Calculated properties

r2SCAN gives Ti2Ga3Al (space group No. 65) a crystallographic density D_x of 5.96 g/cm3, a decomposition energy ΔE_d (compound minus competing phases) of 5 meV/atom, a cohesion energy of 4.06 eV/atom and a DOS at E_F of 0.36 per eV per atom.

G0W0 with spin-orbit coupling predicts that Zn3TeS2 (space group Cc) has a calculated energy band gap of 2.79 eV.

r2SCAN predicts that Pt4Ge (space group No. 65) has a net spin moment of 0.00 Bohr magnetons per atom.

r2SCAN gives Cu2HgIn2S5 (space group No. 20) a crystallographic density D_x of 5.39 g/cm3, a decomposition energy ΔE_d (compound minus competing phases) of 7 meV/atom and a cohesion energy of 3.32 eV/atom.

derived from a search for surface states (r²SCAN) gives zircon-type LuVO4 a fraction of the bulk semilocal band gap retained at the surface of 88 %.

HSE06+D3 predicts that BeAl2SiN4 (space group I-42m) has a net spin moment of 0.00 Bohr magnetons per atom.

r²SCAN+U predicts that CaNiSi2O6 (space group C2/c) has an elongation of the equilibrium crystal habit of 1.099, a flatness of the minimum-surface-energy crystal shape of 1.21, a surface area fraction of the dominant form on the equilibrium crystal shape of 37 %, a Wulff-averaged surface energy of 1.14 J/m^2, a formation energy of a 5 nm nanoparticle of -2.780 eV/atom and a sphericity of the equilibrium crystal shape of 0.91.

r2SCAN predicts that CaMn2Bi2 (space group P-3m1) has a formation enthalpy of -0.42 eV/atom.